Calculated properties

Calculations on B on Si's site next to interstitial F in α-quartz SiO2 in P3221 (in its lowest form at each charge) with DD-r²SCAN (remark: the supercell may bias an open shell's anisotropy; not checked against measurements) yield a lowest eigenvalue of the elastic dipole tensor in charge state -1, with the Fermi level at the VBM (positive for lattice expansion) of -2.0 eV, a middle eigenvalue of the elastic dipole tensor, charge state -1, EF at the valence band maximum (positive for lattice expansion) of 2.1 eV and a P1 in the -1 charge state for EF = Ev (elastic dipole principal values ordered P1 ≥ P2 ≥ P3, positive for dilatation of the crystal) of 3.8 eV.

Calculations on a Fe-on-Al substitution (FeAl) in AlN (aluminium nitride) (lowest-energy configuration for each charge state) with DD-r²SCAN (remark: not checked against measurements) yield a lowest eigenvalue of the elastic dipole tensor in charge state +1, with the Fermi level at the VBM (positive for lattice expansion) of 1.6 eV, a middle eigenvalue of the elastic dipole tensor, charge state +1, EF at the valence band maximum (positive for lattice expansion) of 1.6 eV and a P1 in the +1 charge state for EF = Ev (elastic dipole principal values ordered P1 ≥ P2 ≥ P3, positive for dilatation of the crystal) of 3.8 eV.

Calculations on an As-on-Ga substitution (AsGa) in GaN (gallium mononitride) (lowest-energy configuration for each charge state) with HSE06 (remark: not checked against measurements) yield a lowest eigenvalue of the elastic dipole tensor in charge state +2, with the Fermi level at the VBM (positive for lattice expansion) of -2.9 eV, a middle eigenvalue of the elastic dipole tensor, charge state +2, EF at the valence band maximum (positive for lattice expansion) of 2.1 eV and a P1 in the +2 charge state for EF = Ev (elastic dipole principal values ordered P1 ≥ P2 ≥ P3, positive for dilatation of the crystal) of 2.1 eV.

With HSE06, we obtain for a C-on-O substitution adjacent to interstitial Cu (C_O–Cu_i) in m-hafnium dioxide (lowest-energy configuration for each charge state) (remark: not checked against measurements) a lowest eigenvalue of the elastic dipole tensor in charge state -1, with the Fermi level at the VBM (positive for lattice expansion) of 11.2 eV, a middle eigenvalue of the elastic dipole tensor, charge state -1, EF at the valence band maximum (positive for lattice expansion) of 13.4 eV and a P1 in the -1 charge state for EF = Ev (elastic dipole principal values ordered P1 ≥ P2 ≥ P3, positive for dilatation of the crystal) of 21.3 eV.

With HSE06, we obtain for O on C's site next to O on C's site in 4H-SiC in P63mc (in its lowest form at each charge) (remark: not checked against measurements) a lowest eigenvalue of the elastic dipole tensor in charge state -1, with the Fermi level at the VBM (positive for lattice expansion) of -1.8 eV, a middle eigenvalue of the elastic dipole tensor, charge state -1, EF at the valence band maximum (positive for lattice expansion) of 1.6 eV and a P1 in the -1 charge state for EF = Ev (elastic dipole principal values ordered P1 ≥ P2 ≥ P3, positive for dilatation of the crystal) of 12.3 eV.

With HSE06, we obtain for an Ir-on-Al substitution (IrAl) in sapphire (aluminium oxide) (lowest-energy configuration for each charge state) (remark: the supercell may bias an open shell's anisotropy; not checked against measurements) a lowest eigenvalue of the elastic dipole tensor in charge state +2, with the Fermi level at the VBM (positive for lattice expansion) of 5.5 eV, a middle eigenvalue of the elastic dipole tensor, charge state +2, EF at the valence band maximum (positive for lattice expansion) of 8.9 eV and a P1 in the +2 charge state for EF = Ev (elastic dipole principal values ordered P1 ≥ P2 ≥ P3, positive for dilatation of the crystal) of 23.2 eV.

Calculations on As on Sn's site in rutile SnO2 in P42/mnm (in its lowest form at each charge) with HSE06 (remark: not checked against measurements) yield a lowest eigenvalue of the elastic dipole tensor in charge state +1, with the Fermi level at the VBM (positive for lattice expansion) of -17.7 eV, a middle eigenvalue of the elastic dipole tensor, charge state +1, EF at the valence band maximum (positive for lattice expansion) of -16.2 eV and a P1 in the +1 charge state for EF = Ev (elastic dipole principal values ordered P1 ≥ P2 ≥ P3, positive for dilatation of the crystal) of -9.2 eV.

With HSE06, we obtain for interstitial Sn in diamond cubic Si in Fd-3m (in the lowest form on its migration path) (remark: the same calculation in r2SCAN missed its lab check) a lowest eigenvalue of the elastic dipole tensor in charge state +2, with the Fermi level at the VBM (positive for lattice expansion) of 12.9 eV, a middle eigenvalue of the elastic dipole tensor, charge state +2, EF at the valence band maximum (positive for lattice expansion) of 15.1 eV and a P1 in the +2 charge state for EF = Ev (elastic dipole principal values ordered P1 ≥ P2 ≥ P3, positive for dilatation of the crystal) of 15.5 eV.

Calculations on interstitial Ga (Ga_i) in A-lanthanum(III) oxide (lowest-energy state along the hop path) with DD-r²SCAN (remark: a rival form or path lies close; not checked against measurements) yield a lowest eigenvalue of the elastic dipole tensor in charge state +1, with the Fermi level at the VBM (positive for lattice expansion) of 8.7 eV, a middle eigenvalue of the elastic dipole tensor, charge state +1, EF at the valence band maximum (positive for lattice expansion) of 9.1 eV and a P1 in the +1 charge state for EF = Ev (elastic dipole principal values ordered P1 ≥ P2 ≥ P3, positive for dilatation of the crystal) of 17.9 eV.

With HSE06, we obtain for interstitial Au (Au_i) in C (carbon) in Fd-3m (lowest-energy state along the hop path) (remark: the same calculation in r2SCAN missed its lab check) a lowest eigenvalue of the elastic dipole tensor in charge state +1, with the Fermi level at the VBM (positive for lattice expansion) of 50.2 eV, a middle eigenvalue of the elastic dipole tensor, charge state +1, EF at the valence band maximum (positive for lattice expansion) of 62.3 eV and a P1 in the +1 charge state for EF = Ev (elastic dipole principal values ordered P1 ≥ P2 ≥ P3, positive for dilatation of the crystal) of 106.2 eV.

With HSE06, we obtain for a Cl-on-O substitution adjacent to a vacancy on the O sublattice (ClO–VO) in cubic yttrium(III) oxide in Ia-3 (lowest-energy state along the hop path) (remark: a rival form or path lies close; not checked against measurements) a lowest eigenvalue of the elastic dipole tensor in charge state +3, with the Fermi level at the VBM (positive for lattice expansion) of 6.4 eV, a middle eigenvalue of the elastic dipole tensor, charge state +3, EF at the valence band maximum (positive for lattice expansion) of 15.2 eV and a P1 in the +3 charge state for EF = Ev (elastic dipole principal values ordered P1 ≥ P2 ≥ P3, positive for dilatation of the crystal) of 17.7 eV.

With r2SCAN, we obtain for an O self-interstitial (O_i) in monoclinic gallia (lowest-energy configuration for each charge state) (remark: not checked against measurements) a lowest eigenvalue of the elastic dipole tensor in charge state 0 (positive for lattice expansion) of 5.2 eV, a middle principal value of the elastic dipole tensor Pij at q = 0 (positive = expands the crystal) of 10.2 eV and a largest eigenvalue of the defect force-dipole tensor at charge 0 (positive when the defect expands the lattice) of 16.0 eV.